{"formula": "RuTi", "sg": "Pm-3m", "case": "C trapped at a vacancy of Ru", "xc": "PBEsol on rescaled r2SCAN geometries", "remark": "not checked against measurements", "log10 of the vacancy concentration per host atom required to trap 50% of the C at 100 °C": -14.3, "log10 of the vacancy concentration per host atom required to trap 50% of the C at 400 °C": -8.2, "log10 of the vacancy concentration per host atom required to trap 50% of the C at 800 °C": -5.4}